Computed values

Within rev-vdW-DF2, the reaction Ta((CH3)3CN)(N(CH3)2)N* → Ta((CH3)3CN)N* + N(CH3)2* on N-terminated ε-TaN(10-11) is found to have a r(Ta···N) of the scissile bond in the transition structure of 2.85 Å, a rigid-slab imaginary frequency at the first-order saddle point, given as a positive number of 114 cm^-1, a net QTAIM charge on the adsorbate in the transition state of -0.90 e and a ZPE correction to E_a,fwd of -0.03 eV.